First-principles data

We ran PBE0-D3(BJ) on r2SCAN+rVV10 geometries on the reaction Al-O + H2O → Al-OH + H-O of one molecule with one Al-O bond in amorphous Zr2Al2O7 (at one 1.82 Å bond picked as typical, with the attacked Al bonded to 5 O, and the leaving O to 1 Al and 2 Zr at angles of 108° and 136° to the bond) (remark: barely checked against measurements; a learned potential made the glass; other bonds change too; probably about 0.2 eV too low, to judge by coupled cluster on molecules; the search is unsure in glasses with a metal; includes the molecule's move from another atom, where it may react more easily; next to no barrier is left with zero-point energy; the attacked bond doesn't fully break; a higher saddle may lie on the way) and found that its E_act with respect to the molecule's most favorable state next to the bond is 0.12 eV.
We ran r²SCAN on an In atom (bonded to 4 O; to 5 O without the defect; 2.55 Å from the defect) at an O vacancy (charge +2; the missing O was bonded to 2 In and 1 Ga; nearest metals In at 2.4 Å, Ga at 2.5 Å, In at 2.6 Å, Ga at 3.2 Å and In at 3.4 Å) in low-density amorphous structure of InGaZnO4 at 5.24 grams per cubic centimetre (remark: not checked against measurements; a learned potential made the glass; without the cell's charged background, about 0.2 eV higher per unit of positive charge; with the core hole its sign may differ) and found that its In 1s XPS binding energy shift (initial-state approximation) referenced to the mean of all In sites in the defect-free film is 0.69 eV and its initial-state contribution to the In 1s binding energy shift, referenced to the same atom with no defect present is 0.78 eV.
When arsenic substituting for oxygen (As_O) in baddeleyite-type hafnium oxide (charge 0, spin 1/2, on the O site with 3 Hf at a mean 2.08 Å, about C1 symmetry, nucleus: O with 3 Hf at 2.07 to 2.21 Å, 2.59 Å from the atom with the most spin) is calculated with PBEsol on HSE06 geometries (remark: this charge is never the stable one; the sign means little, as η is near 1), the eQV_zz/h at the ¹⁷O nucleus is -1.19 MHz.
We ran ωB97M-V/SMD//B3LYP-D4 with 12 explicit outer waters plus a DLPNO-CCSD(T) correction found without them on the formation of [Ta(CH3O3S)(OH)4(H2O)] from [TaO(OH)3(H2O)2], CH3O3S⁻ and H⁺ in aqueous solution with release of H2O (ligand, in any protonation state: methanesulfonate) (remark: not checked against measurements, and ωB97M-V/SMD's mean absolute error on binding constants is 1.8 log units) and found that its decimal logarithm of the equilibrium constant K at 25 °C is 0.3.
We ran r2SCAN+rVV10 on O2 adsorbed on amorphous Al2O3 with 7.2 OH per nm² (coverage 0.90 per nm², intact) (remark: one small patch, and a learned potential made the glass; the surface is metastable, as it has a lower form) and found that its smallest interatomic distance between non-bonded adsorbate O and surface Al atoms is 3.05 Å and its largest Δr(O–O) upon adsorption is 0.000 Å.
We ran scalar-relativistic PBE0 on an isolated system of one neutral vanadium atom and one neutral krypton atom (state: lowest found, energy reference: free atoms) (remark: not checked against measurements) and found that its energy relative to the separated atoms at R = 0.6 Å is 802.5 eV, its energy relative to the separated atoms at R = 0.7 Å is 492.6 eV, its energy relative to the separated atoms at R = 0.8 Å is 309.3 eV, its energy relative to the separated atoms at R = 0.9 Å is 195.5 eV, its energy relative to the separated atoms at R = 1 Å is 126.5 eV and its energy relative to the separated atoms at R = 1.1 Å is 83.57 eV.
When an S atom (in a molecule with no bond to the surface; bonded to 3 O and C) of intact adsorbed MeSO3H on am-SiO2 with a surface concentration of 4.1 Si-CH3 moieties per nm² (areal coverage of 0.69 per square nanometer) is calculated with r2SCAN ΔSCF on r2SCAN+rVV10 geometries (remark: its lab check passed, but had no case like this; one small patch, and a learned potential made the glass), the S 2p3/2 BE (vs. E_vac of the adsorbate-free surface, one-point calibration to experiment) is 173.26 eV.
When 1T-HfS2 (monolayer, free-standing), defect: N adatom is calculated with rev-vdW-DF2 (remark: the same atoms are lower as another defect; such values missed their lab check), the (+/0) thermodynamic transition level above the valence band edge is 0.22 eV, the (+/0) thermodynamic transition level below the conduction band edge is 1.00 eV, the CTL (+1/0) w.r.t. vacuum is -6.30 eV, the (0/-) thermodynamic transition level above the valence band edge is 0.86 eV, the (0/-) thermodynamic transition level below the conduction band edge is 0.36 eV and the CTL (0/-1) w.r.t. vacuum is -5.66 eV.
When the reaction HfCp2Me2 → Hf(C5H5)Me2* + C5H5* (HfCp2Me2 = bis(cyclopentadienyl)dimethylhafnium) on bare TiN(100) slab (1.16 nm² surface unit cell) is calculated with r2SCAN+rVV10 (remark: not checked against measurements), the E(adsorbed products) − E(separated reactants) is -1.04 eV.
We ran r²SCAN on calcium- and vanadium-codoped wurtzite AlN, with 16.7% and 8.33% of cation sites occupied, respectively (unstressed, disorder represented by a single Al36Ca8V4N48 quasirandom cell) and found that its c-axis longitudinal speed of sound under open-circuit conditions is 9.25 km s⁻¹.
We ran PW6B95-D3(BJ)//ωB97X-D3(BJ) on the initial complex of AlF3 with Al(CH3)2Cl on the gas-phase ligand-exchange pathway to AlClF2 + Al(CH3)2F (multiplicity: singlet) (remark: not checked against measurements) and found that its enthalpy relative to the separated reactants at 298 K is -149.5 kJ/mol.
When Cl in place of one Al atom 2.3 Å below the Al-terminated θ-CuAl2(001) surface (Cl relaxes off the site) is calculated with r2SCAN+rVV10 on rescaled rev-vdW-DF2 geometries (remark: the same calculation in rev-vdW-DF2 missed its lab check on pure metals; metastable, as a structure with a displaced host atom lies over 1 eV lower), the substitution energy of Cl for Al (Cl referenced to gas-phase HCl minus ½ H2, Al to solid Al) is 2.23 eV and the seg. energy (ref. like site at depth 4.7 Å, negative favors this site) is 0.17 eV.